Compound	Space group	Case	Theory	Remark	Ionisation energy [eV]
H1 La2 Li1 O3(011)	#71	terminated by a half layer of LiH over O, from the bulk band edges	HSE06 hybrid DFT	-	5.34
Mg2 N3 Ta1(100)	#15	terminated by MgN over TaN, from the bulk band edges	HSE06 hybrid DFT	-	4.39
gadolinium aluminate perovskite(010)	#62	terminated by a half layer of GdO over O, from the bulk band edges	HSE06 hybrid DFT	-	5.04
Ba3 O2 S1(10-12)	#164	terminated by Ba over O, from the bulk band edges	HSE06 hybrid DFT	-	4.24
Ni3 O16 P4 Sn1(001)	#6	terminated by O over P, O, 2 O, Ni, Ni, 2 O, O, P, O, O, P, O, 2 O and Sn, from the bulk band edges	HSE06 hybrid DFT	The electron affinity lies outside the usual range, so it may be wrong	9.16
V2O3	Iba2	(110) surface, ending in V over 3 O, from the bulk band edges	r2SCAN+U	-	4.39
Ca1 S1 Se1 Sr1(10-17)	#160	terminated by a half layer of Ca over S, from the bulk band edges	r2SCAN+rVV10	-	4.51
Sc2Si9B36C	Cm	(20-1) surface, ending in 2 Sc over Si, from the bulk band edges	HSE06 hybrid DFT	-	5.25